r2SCAN molecular dynamics predicts that one impact of a neutral 5 eV O atom on reconstructed bare β-Si₃N₄(0001) (at normal incidence, aim 0.1 Å from the highest Si, passing 0.10 Å from Si 0.6 Å beneath the top and 1.66 Å from N at the top, slab at T = 0 K, depths relative to the highest host atom (positive below, negative above)) (remark: the total energy wasn't well conserved; one trajectory, not a mean) has an E_kin,proj(t = 54.3 fs) of 1.92 eV, an E_kin,proj(t = 71.3 fs) of 0.70 eV, an E_kin,proj(t = 102.8 fs) of 0.18 eV, an E_kin,proj(t = 124.3 fs) of 1.23 eV, an E_kin,proj(t = 186.3 fs) of 0.07 eV and an E_kin,proj(t = 228.4 fs) of 0.15 eV.
r2SCAN molecular dynamics gives one impact of a neutral 50 eV Ar atom on Si(100)-(2×1), with one Br on each dimer atom (incident at 55° from the normal, on a line that passes 1.80 Å from Br 2.1 Å above the top and 1.84 Å from Br 2.1 Å above the top, slab at 0 K, depths below the host's highest atom, negative above it) (remark: one trajectory, not a mean) an E_kin,proj(t = 0.8 fs) of 50.02 eV, an E_kin,proj(t = 5 fs) of 50.03 eV, an E_kin,proj(t = 9.2 fs) of 50.04 eV, an E_kin,proj(t = 13.4 fs) of 50.05 eV, an E_kin,proj(t = 17.6 fs) of 49.93 eV and an E_kin,proj(t = 21.8 fs) of 49.21 eV.
r2SCAN molecular dynamics predicts that one impact of a neutral 25 eV Ar atom on α-cristobalite SiO2(101) with 4.9 single silanols per nm², after adding 4.9 HCl per nm² (incident along the normal, aimed at a point 0.1 Å from the highest Si atom, on a line that passes 1.42 Å from Cl 2.3 Å above the top and 0.07 Å from H 0.8 Å above the top, slab at 0 K, depths below the host's highest atom, negative above it) (remark: the total energy wasn't well conserved; one trajectory, not a mean) has an E_kin,proj(t = 33.9 fs) of 15.77 eV, an E_kin,proj(t = 41.4 fs) of 13.61 eV, an E_kin,proj(t = 87.5 fs) of 9.31 eV, an E_kin,proj(t = 161.7 fs) of 0.42 eV, an E_kin,proj(t = 304.7 fs) of 1.13 eV and an E_kin,proj(t = 443.7 fs) of 0.50 eV.
r2SCAN molecular dynamics predicts that one impact of a neutral 25 eV He atom on clean monoclinic HfO₂(1̄11) surface (normal incidence, impact line 0.80 Å from an O atom 1.2 Å below the top and 1.59 Å from a Hf atom 1.2 Å below the top, slab at 0 K, at peak force on the projectile) (remark: the total energy wasn't well conserved; one trajectory, not a mean) has a projectile kinetic energy of 4.94 eV.